Computed values

According to r²SCAN+rVV10, a free-standing (011) slab of polar orthorhombic (Pca21) Hf0.5Zr0.5O2 with 8 cation layers (polar axis c, Hf and Zr in alternate planes, with 4 H2O taken up on each face per 37 Å² cell) (remark: not checked against measurements; some molecules are loosely bound and turn easily; sensitive to the arrangement of H; the k-mesh can miss a band edge) has an ionization potential E_vac − E_VBM at the positively polarized surface of 4.13 eV, an ionization energy of the negative polar surface of 6.01 eV, an electron affinity (positive polarization face) of 0.95 eV, an electron affinity (EA) on the face with negative polarisation charge of 2.84 eV and a calculated Eg (counting any surface states) of 3.17 eV. At the HSE06 on r²SCAN+rVV10 geometries level, an unsupported 8-cation-layer ZrO2 (001) slab cleaved from the monoclinic P21/c phase (bare) (remark: this method missed its lab check; the k-mesh can miss a band edge) shows a bulk-referenced ionization potential (average of the two surfaces) of 8.32 eV. According to one-shot HSE06 on r²SCAN+rVV10 orbitals and geometries, an isolated slab with 6 metal-atom layers built from bulk antipolar Pbca HfO2 in the (001) orientation (indexed on a 10.0 × 5.2 × 5.0 Å cell, with 2 H2O taken up on each face per 52 Å² cell) (remark: this method missed its lab check; sensitive to the arrangement of H; the k-mesh can miss a band edge) has an ionisation potential from the bulk valence band maximum at the higher-vacuum-level face of 8.28 eV and an IE from the bulk valence band edge (lower-E_vac face) of 7.88 eV. According to one-shot HSE06 on r²SCAN+rVV10 orbitals and geometries, an unsupported (01-12) slab of corundum-type α-Ga2O3 (space group R-3c) containing 3 cation layers (indexed on a 5.0 × 5.0 × 13.4 Å cell, bare) (remark: this method missed its lab check; the k-mesh can miss a band edge) has an ionisation potential from the bulk valence band maximum at the higher-vacuum-level face of 9.34 eV and an IE from the bulk valence band edge (lower-E_vac face) of 7.95 eV.